First-principles data

Crystal  Symmetry  Case  Functional  Remark  Result  measured
tetragonal Sc₄BiTe₃  I4/mmm, No. 139  Mn_{Bi} defect, 1 out of 4  HISS  -  density of states within about 0.4 eV of the Fermi energy 0.350 states/eV per atom  -
trigonal Ti₂TaRu₆Al₃  P3̄m1, No. 164  -  DFT-r2SCAN  -  cell parameter a 4.304 Å; unit-cell parameter c 10.54 Å  -
L12 Fe₃Pt  Pm3̄m, No. 221  Sn_{Pt} defect, 1 out of 8  PBEsol+DMFT  -  max. long-lived d moment (PM state) 1.871 μB; largest unscreened (instantaneous) d-shell local moment 2.440 μB  -
NiSnSb  R-3m  -  DFT-r2SCAN  -  density of states within about 0.4 eV of the Fermi energy 0.485 states/eV per atom  -
vysotskite (PdS)  P42/m  Sc substituting for Pd (site 3 of 3), 1 in 16  DFT-r2SCAN  -  calculated widest DOS gap near the Fermi level E_F 0.249 eV; calculated highest occupied to lowest unoccupied eigenvalue gap 0.000 eV  undoped PdS (P42/m): band gap = 1.6 eV
SrCaCd2P3  Cm  -  PET-OMAD-S (machine-learned potential)  -  ΔH_f -0.74 eV per atom  -
trigonal NaSrCuF₆  P312, No. 149  Naᵢ× defect, 27-atom supercell, referenced to the pure elements  r2SCAN+D4  -  E_form -3.46 eV  -
TiSi3C4  Amm2  Hf substituting for Ti, 1 in 6  v2-sregTM  -  calculated widest DOS gap near the Fermi level E_F 1.472 eV; calculated highest occupied to lowest unoccupied eigenvalue gap 1.472 eV  -
hexagonal Mg₃RhAl₃Si₂  P6̄2m, No. 189  (101̄0) surface plane, 17.4 Å slab  r2SCAN+SOC  -  vacuum work function 3.96 eV  -
C15 TiCo2  Fd-3m  -  r2SCAN-L  -  density of states within about 0.4 eV of the Fermi energy 1.407 states/eV per atom  -
trigonal SrYZn₂Ga₂  P3̄m1, No. 164  -  HISS  -  calculated energy band gap 0.00 eV  -
tetragonal YNi₂Al₂  I4/mmm, No. 139  (1 0 0) surface plane, 6.0 Å slab  DFT (LDA)  doubtful: it includes the strain energy of another functional's geometry  surface energy 1.80 J/m2  -
Co2Al3  R-3m  (10-11) surface, 7.1 Å film  DFT-HSE06  -  vacuum work function 4.16 eV  -
triclinic CoCuAu₄Sn₈  P1̄, No. 2  -  SOGGA  -  calculated energy band gap 0.00 eV  -
monoclinic Nb₂RhS₆  C2/m, No. 12  -  DFT (LDA)  -  density of states within about 0.2 eV of the Fermi energy 0.329 states/eV per atom  -
orthorhombic ScPtGaAl  Cmc2₁, No. 36  (1 1 0) surface plane, 11.5 Å slab  r2SCAN+SOC  -  calculated energy band gap 0.00 eV  -
Pt₃Pd₂  -  (110)-cut slab, approx. thickness: 8 Å, orientation: {100} (parent cubic basis), substitution: Cu for outermost Pd  HISS  -  vacuum work function 5.31 eV  -
rhombohedral In₃GaP₂As₂  R3m, No. 160  -  r2SCAN+SOC  -  calculated widest DOS gap near the Fermi level E_F 0.221 eV; calculated highest occupied to lowest unoccupied eigenvalue gap 0.221 eV  -
trigonal Pt₃Pd₂Zn₄  P3̄m1, No. 164  V_{Zn}× defect (next to 3 Pd, 4 Pt and 1 Zn), 36-site supercell  DFT-PBEsol  -  density of states within about 0.4 eV of the Fermi energy 0.354 states/eV per atom  -
monoclinic Zr₂Se₃Te  C2/m, No. 12  two-dimensional crystal, 1 layer thick  DFT-r2SCAN  -  IP 5.32 eV  -
monoclinic SrSnS₂  P2₁/m, No. 11  -  HISS  -  calculated energy band gap 0.85 eV  -
KTl  -  (112̄0)-cut slab, approx. thickness 11 Å, In instead of the outermost Tl  DFT-r2SCAN  -  calculated energy band gap 0.00 eV  -
monoclinic Tl₂ZrSe₃  P2₁/m, No. 11  -  HSE03  -  calculated widest DOS gap near the Fermi level E_F 0.947 eV; calculated highest occupied to lowest unoccupied eigenvalue gap 0.947 eV  -
orthorhombic Ba₂VN₃  Cmcm, No. 63  -  DFT-r2SCAN  -  cell parameter a 12.03 Å; cell parameter along the b axis 6.501 Å; unit-cell parameter c 5.850 Å  -